Simulation summary

HSE06 run on Ta3NbRh4In2 (Amm2) finished: volume per atom = 16.8 Å3/atom
PBEsol run on La3YBi4 (Cmmm) finished: minimum optical phonon frequency ω_min at the Γ point (imaginary modes negative) = 46.55 1/cm
PBEsol run on LiNO2 (Imm2) finished: formation energy per atom = -0.98 eV/atom [measured: LiNO2 (phase not stated): formation enthalpy -0.9649 eV/atom (298 K)]
PET-MAD-S 1.6 (machine-learned potential) run on Pd8Ga (I4/mmm) (remark: without LO-TO splitting) finished: highest optical phonon frequency at Γ = 207 1/cm
vdW-DF3-opt1 run on ZnGaNO (Pmc2_1) finished: calculated minimum direct band gap = 1.187 eV
vdW-DF-cx run on InGa2AlAs4 (I-4) finished: formation energy per atom = -0.33 eV/atom
PBEsol run on ZnZr6Sn (P-6m2) finished: minimum optical phonon frequency ω_min at the Γ point (imaginary modes negative) = 79.68 1/cm
rigid-ion Morse (force field) run on BaMg3O4 (Pm-3m) finished: Debye temperature from elastic constants = 497.4 K
SevenNet-l3i5 (machine-learned potential) run on YPdZn4 (R3m) finished: formation energy per atom = -0.46 eV/atom
MACE-MPA-0 (machine-learned potential) run on CuAuGaBO4 (I-4) finished: formation energy per atom = -1.28 eV/atom
HISS run on ScZnAsO (R-3m), lattice parameters set to YZnAsO values finished: calculated energy band gap = 1.08 eV
PET-OMat-S (machine-learned potential) run on RbTcF6 (Fm-3m), (110) in-plane biaxial strain of +2% finished: minimum optical phonon frequency ω_min at the Γ point (imaginary modes negative) = 28.37 1/cm
SevenNet-l3i5 (machine-learned potential) run on RbBiIn2Cl6 (R3) finished: formation energy per atom = -1.18 eV/atom
HSE06 run on Co2ZnSn (I4/mmm) finished: magnetization M = 0.84 μ_B/atom
r2SCAN run on δ-WC, (11-20) in-plane biaxial strain of -3% (remark: without LO-TO splitting) finished: highest optical phonon frequency at Γ = 681 1/cm
r2SCAN+SOC run on Zn3HgW2O8 (P1), -2.4% uniaxial strain along [001] finished: calculated minimum direct band gap = 1.424 eV